DFT results

Calculations on Ga3P2As [I-4m2] with HSE06 yield a mass per unit volume of 4.529 g cm⁻³, a mean nearest-neighbour distance of 2.386 angstrom, a unit-cell parameter a of 3.911 angstrom, a unit-cell parameter c of 16.59 angstrom and a mean separation ⟨d⟩ between gallium and its 4 closest neighbors of 2.395 angstrom.

With PBEsol, we obtain for cubic perovskite potassium cadmium fluoride a mass per unit volume of 4.088 g cm⁻³, a mean nearest-neighbour distance of 2.378 angstrom, a unit-cell parameter a of 4.392 angstrom and a mean separation ⟨d⟩ between cadmium and its 6 closest neighbors of 2.196 angstrom.

Calculations on Ta₂Rh₂CuAu [P4mm, no. 99] (periodic 2/2 multilayer) with r²SCAN yield a mass per unit volume of 14.78 g cm⁻³, a mean nearest-neighbour distance of 2.676 angstrom, a unit-cell parameter a of 3.324 angstrom, a unit-cell parameter c of 16.85 angstrom, a mean separation ⟨d⟩ between gold and its 10 closest neighbors of 2.828 angstrom and a mean separation ⟨d⟩ between copper and its 10 closest neighbors of 2.709 angstrom.

With r²SCAN, we obtain for Ti4CN [I-4m2] (1 + 1 superlattice) a mass per unit volume of 4.630 g cm⁻³, a mean nearest-neighbour distance of 2.078 angstrom, a unit-cell parameter a of 4.185 angstrom, a unit-cell parameter c of 8.910 angstrom, a mean separation ⟨d⟩ between nitrogen and its 6 closest neighbors of 2.088 angstrom and a mean separation ⟨d⟩ between carbon and its 6 closest neighbors of 2.095 angstrom.